DFT results

HSE06-D3(BJ)//r2SCAN+rVV10 predicts that the reaction O-InMe2* + OH → O-InMe(OH)* + Me (ligand's substitution by a radical; following O-H* + InMe3 → O-InMe2* + CH4; the grafted In is bonded to one O and one OH of the surface) on α-cristobalite SiO2(101) with a single-silanol density of 4.9 nm⁻² (in-plane supercell area of 1.63 nm²) (remark: not checked against measurements; no saddle was found; the barrier from the intact adsorbed state is unknown) has an effective barrier with desorption included (largest climb from any state to a later one along the reaction path) of 0.27 eV.